First-principles data

Formula, Space group, Case, Theory, Remark, Result
polar orthorhombic (Pca21) Hf0.5Zr0.5O2 with V on 6.25% of the cation sites and N on 3.12% of the anion sites, -, "stress-free, one quasi-random Hf15Zr15V2O62N2 cell, uniform polarization reversal with the polar and spacer layers swapping roles", PBEsol, not checked against measurements; another path to the same state is lower, switching barrier 68.9 meV per formula unit
gas-phase reaction SiMe3(NC4H8) + H2O → SiMe3(OH) + pyrrolidine, -, NC4H8: pyrrolidino, transition-state theory on r2SCAN-D4//PBE0-D3(BJ), not checked against measurements; the barrier from the reactants' complex may be much higher, log10 of the rate per molecule in s⁻¹ under 100 Pa of the co-reactant (200 °C) -6.2; log10 of the rate per molecule in s⁻¹ under 100 Pa of the co-reactant (300 °C) -4.8; log10 of the rate per molecule in s⁻¹ under 100 Pa of the co-reactant (400 °C) -3.8
an O vacancy with added H near the interface of amorphous SiO2 on amorphous InGaZnO4 (model 2), -, 6.6 Å into the amorphous InGaZnO4 from interface 1, HSE06, one site in one model; a nearby site is lower; a lower state of another sort isn't counted; a lower structure may be missing; the passivant doesn't stay bonded at the defect; includes a wider rearrangement of the stack; its depth differs with its charge; not checked against measurements, binding energy (positive if bound) relative to a free H atom (Fermi level at the VBM of amorphous InGaZnO4) 7.09 eV; binding energy (positive if bound) relative to a free H atom (Fermi level at mid-gap of amorphous InGaZnO4) 5.77 eV
ZrF4(-111) in the β phase, -, "reaction Zr(py)2* + 4 F* → Zr vacancy + ZrF4(py)2(g) (py = pyridine) at a top Zr atom (originally bonded to 6 F), 1.80 nm² surface cell", r2SCAN+rVV10, not checked against measurements; a state may be metastable, desorption energy of the etch product 3.00 eV
amorphous In-Ga-O with In:Ga = 1:5, -, "Ga atom (bonded to 4 O; 3.43 Å from the defect) at an O vacancy (charge 0; the missing O was bonded to 3 Ga; nearest metals Ga at 1.5 Å, Ga at 1.6 Å, Ga at 2.3 Å, In at 3.1 Å and Ga at 3.4 Å)", HSE06 on r2SCAN geometries, such values missed their lab check; a learned potential made the glass, quadrupole coupling C_Q of ⁷¹Ga 10.9 MHz
ZnO:Ta (P6₃mc) with [Ta] = 8.8×10²⁰ cm⁻³ (2.08% of Zn sites), -, "ordered neutral dopants, r2SCAN lattice parameters of the pristine host, site symmetry 3m, spin-orbit coupling neglected", HSE06 on r2SCAN geometries, not checked against measurements; its carriers are neither clearly free nor bound, calculated mean energy of the impurity band in the gap (above the valence band edge) 1.85 eV; calculated bottom of the impurity band in the gap (above the valence band edge) 1.56 eV; calculated top of the impurity band in the gap (above the valence band edge) 1.90 eV; filling of the impurity band in the gap 100 %; share on Ta of the impurity band in the gap 3 %; share on Ta's neighbors of the impurity band in the gap 2 %
gas-phase dissociative electron attachment e⁻ + MoCp2Cl2 → MoCpCl2⁻ + Cp, -, -, B2GP-PLYP-D3(BJ)//ωB97X-D3(BJ), not checked against measurements, thermochemical threshold energy at 0 K 1.37 eV
gaseous TiCl2(NEtMe), -, name: dichloro(ethylmethylamido)titanium, ωB97X-D3(BJ), -, Ti-Cl distance (center to ligand) 2.233 Å; Ti-N distance 1.853 Å; Cl-Ti-Cl angle 124 degrees; Cl-Ti-N angle 118 degrees
the aqueous cleavage of the Si-O bond of SiF2-O in the ring SiF2O(SiH2O) (a cluster model of strained SiO2) by HF2⁻, -, "3 further explicit waters, etchant at 1 mol/L, associative path", PBE0-D3(BJ)/SMD//B3LYP-D4, this method missed its lab check; the change with temperature is unreliable, "log10 of the Eyring rate per bond in s⁻¹ (80 °C, 1 mol/L of etchant) 6.4"
w-aluminium nitride, -, "complex of a native nitrogen interstitial and a hydrogen interstitial defect, charge -1, spin 1/2, about Cs symmetry, nucleus: Al with 4 N at 1.78 to 1.89 Å, 3.33 Å from the atom with the most spin", HSE06, this charge is never the stable one, quadrupole coupling eQVzz/h of ²⁷Al 7.86 MHz; field-gradient asymmetry η 0.78; net spin on the atom (in its Voronoi cell) 0.004 electrons; net p spin on the atom (in its PAW sphere) 0.002 electrons; net d spin on the atom (in its PAW sphere) 0.002 electrons
[ScF2(H2O)4]+ in aqueous media, -, "geometry: octahedral, multiplicity: 1", B3LYP-D4/C-PCM with no outer waters, -, highest harmonic wavenumber 3848 cm-1
tetragonal lead titanium oxide, -, chromium-on-lead substitution, r2SCAN with HSE06 band edges, less sure for a partly filled d or f shell; the host's gap is unsure; this method missed its lab check, transition level above valence band (+3/+1) 0.99 eV; transition level below conduction band (+3/+1) 2.07 eV; transition level above valence band (+1/0) 1.55 eV; transition level below conduction band (+1/0) 1.50 eV
MgCl2(10-14), -, "reaction Mg(OCH3)* + Cl* → Mg vacancy + MgCl(OCH3)(g) at a top Mg atom (originally bonded to 5 Cl), 1.56 nm² cell", ωB97M-V//r2SCAN+rVV10, not checked against measurements, desorption energy of the etch product 4.02 eV
the gas-phase ion-pair formation e⁻ + SiH3Cl → SiH2Cl⁺ + H⁻ + e⁻, -, -, PBE0-D3(BJ)//ωB97X-D3(BJ), not checked against measurements, thermochemical threshold energy at 0 K 11.08 eV
V_O in a-In-Ga-Zn-O (In:Ga:Zn = 1:1:2), -, "162-atom supercell, sample 7, EF at the CBM, referenced to ½O2", HSE06, a learned potential made the glass; not checked against measurements, formation energy at the most stable site (charge +2) 2.42 eV; formation energy at the most stable site (charge 0) 2.62 eV
amorphous-phase Si4O5N2, -, one H2O molecule, rev-vdW-DF2 on r2SCAN+rVV10 geometries, "not checked against measurements; a learned potential made the glass; for the intact gas, which may also react with the glass", "solution energy at the lowest site (from the free gas, negative if bound, median over 5 cells) -0.58 eV"
the gas-phase ion-pair formation e⁻ + MeOCH2CH2OMe → CH3OCH2CH2⁺ (rearranged) + OCH3⁻ + e⁻, -, "parent molecule: 1,2-dimethoxyethane", B2GP-PLYP-D3(BJ)//ωB97X-D3(BJ), not checked against measurements, thermochemical threshold energy at 0 K 7.92 eV
oxygen interstitial defect in amorphous In-Ga-Zn oxide of metal composition In:Ga:Zn = 2:3:1, -, "at a site where it rests at charge 0 as a peroxide ion, with O bonded to Ga at 2.11 Å, In at 2.20 Å, In at 2.54 Å, and O bonded to Ga at 2.16 Å, In at 2.17 Å, In at 2.48 Å, Fermi level at the conduction band minimum, against ½O2", HISS, "a learned potential made the glass; not checked against measurements, and a related check on crystals missed; one site in one model", formation energy (charge 0) 0.96 eV
clean (0001) face of Al2O3 in the alpha phase, -, "Cl atom (bonded to Al of the surface; one of 3 alike) of reacted PCl3 (split into P (on O) and 3 × Cl (on Al)), θ = 0.73 nm⁻²", r2SCAN on r2SCAN+rVV10 geometries, other products may be lower, "Bader charge of Cl (ground state) -0.80 e; Bader charge of Cl (with the core hole, counting its charge) 0.04 e; adsorbate's gain of Bader electrons with the core hole (which overstates the charge transfer) 0.17"
CH3CH2C(O)CHCCC adsorbed on the Ir(211) surface, -, -, rev-vdW-DF2, -, shortest bond from adsorbate C to surface Ir 1.96 Å; shortest bond from adsorbate O to surface Ir 2.02 Å; longest C-C bond length within the adsorbate 1.54 Å; C-O bond length within the adsorbate 1.29 Å
β-gallia, C2/m, "complex of a missing gallium atom and a germanium-on-gallium substitution, charge 0, spin 1, on the Ga site with 4 O at a mean 1.84 Å and the Ga site with 4 O at a mean 1.84 Å, about C2h symmetry", DD-PBE0 on HSE06 geometries, -, net spin on all the Ga atoms -0.03 electrons; net spin on all the Ge atoms 0.00 electrons; net spin on all the O atoms 2.03 electrons
metallic rhodium, Fm-3m, "constant hydrostatic P = 8 GPa, tension ∥ [100], other σij relaxed, σ and ε referenced to the state under P alone", r2SCAN, "run without spin, though a magnetic state lies lower at the highest stress; past the first instability in r2SCAN", strain enthalpy (at 12.5% tensile strain) 191.2 meV/atom; strain enthalpy (at 15% tensile strain) 259.6 meV/atom; strain enthalpy (at 17.5% tensile strain) 330.9 meV/atom; strain enthalpy (at 20% tensile strain) 403.9 meV/atom; strain enthalpy (at 22.5% tensile strain) 478.4 meV/atom; strain enthalpy (at 25% tensile strain) 554.3 meV/atom
InGaZnO4 in a low-density amorphous state at 5.24 g/cm³, -, "O atom (bonded to 1 In and 3 Zn; 3.98 Å from the defect) at interstitial H (charge +1; as a hydroxyl; nearest metals Zn at 2.4 Å, Zn at 2.4 Å, In at 2.7 Å, In at 2.7 Å and In at 2.7 Å)", LAK on r2SCAN geometries, such values missed their lab check; a learned potential made the glass, quadrupole coupling C_Q of ¹⁷O 1.56 MHz
zincblende zinc telluride, -, fluorine interstitial defect, r2SCAN+rVV10, -, Bader charge of the F atom (defect charge +1) -0.74 e; Bader charge of the F atom (defect charge -1) -0.84 e